Computed values

- aqueous [In(C6H12NO4)(H2O)3]²⁺, capped octahedral, singlet, ligand bound by 2 alcohol OH, 1 amine N and 1 carboxyl O, protonated at coordinated alcohol O ×2; ligand, in any protonation state: bicinate: ωB97M-V/SMD//B3LYP-D4 with no outer waters ε_HOMO -10.260 eV, LUMO energy (may be a diffuse state) 0.084 eV, continuum solvation free energy ΔG_solv -982.7 kJ/mol, μ (center-of-mass origin) 22.40 D
- [Cu(CN)₄]³⁻ trianion in the aqueous phase, tetrahedral, singlet, ligand bound by 4 C; ligand, in any protonation state: cyanide: ωB97M-V/SMD//B3LYP-D4 with no outer waters ε_HOMO -8.150 eV, LUMO energy (may be a diffuse state) 1.569 eV, continuum solvation free energy ΔG_solv -1516.0 kJ/mol, μ (center-of-mass origin) 0.02 D
- aqueous [WO3(OH)]⁻, tetrahedral, singlet: ωB97M-V/SMD//B3LYP-D4 with no outer waters ε_HOMO -10.281 eV, LUMO energy (may be a diffuse state) 0.870 eV, continuum solvation free energy ΔG_solv -296.2 kJ/mol, μ (center-of-mass origin) 5.67 D
- Hg(C₂H₃N₃)(OH)(H₂O)⁺ (aq), T-shaped, singlet, ligand bound by 1 ring N, protonated at ring N; ligand, in any protonation state: 1,2,4-triazole: ωB97M-V/SMD//B3LYP-D4 with no outer waters ε_HOMO -10.963 eV, LUMO energy (may be a diffuse state) 0.340 eV, continuum solvation free energy ΔG_solv -320.7 kJ/mol, μ (center-of-mass origin) 9.95 D
- aqueous [Hg(C3H4N2)(H2O)5]²⁺, distorted octahedral, singlet, ligand bound by 1 ring N, protonated at ring N; ligand, in any protonation state: imidazole: ωB97M-V/SMD//B3LYP-D4 with no outer waters ε_HOMO -9.608 eV, LUMO energy (may be a diffuse state) 0.014 eV, continuum solvation free energy ΔG_solv -796.7 kJ/mol, μ (center-of-mass origin) 2.48 D
- [Ce(HO₂)(H₂O)₆]2+ in water, distorted square antiprismatic, doublet, ligand bound by 1 O and 1 OH, protonated at coordinated O; ligand, in any protonation state: peroxide: ωB97M-V/SMD//B3LYP-D4 with no outer waters ε_HOMO -8.804 eV, LUMO energy (may be a diffuse state) 0.239 eV, continuum solvation free energy ΔG_solv -1015.1 kJ/mol, μ (center-of-mass origin) 17.52 D
- aqueous-phase [B(C₄H₄O₆)(OH)₂]−, tetrahedral, singlet, ligand bound by 1 alcohol O and 1 carboxyl O, protonated at alcohol O and carboxyl O; ligand, in any protonation state: L-tartrate: ωB97M-V/SMD//B3LYP-D4 with no outer waters ε_HOMO -9.858 eV, LUMO energy (may be a diffuse state) 0.779 eV, continuum solvation free energy ΔG_solv -243.1 kJ/mol, μ (center-of-mass origin) 5.23 D
- Au(C₃H₃O₄)(OH)(H₂O)₂⁺ (aq), square planar, singlet, ligand bound by 1 carboxyl O, protonated at carboxyl O; ligand, in any protonation state: malonate: ωB97M-V/SMD//B3LYP-D4 with no outer waters ε_HOMO -10.984 eV, LUMO energy (may be a diffuse state) -1.632 eV, continuum solvation free energy ΔG_solv -349.7 kJ/mol, μ (center-of-mass origin) 7.36 D